MoF<sub>3</sub> adsorbed on the Mo (321) facet by detailed balance with unit sticking on rev-vdW-DF2 (remark: this method missed its lab check on binding energies; some starts fell apart, so it may be short-lived) => lg(k<sub>des</sub>/s⁻¹) at T = 200 °C -36.3, lg(k<sub>des</sub>/s⁻¹) at T = 300 °C -26.9, lg(k<sub>des</sub>/s⁻¹) at T = 400 °C -20.3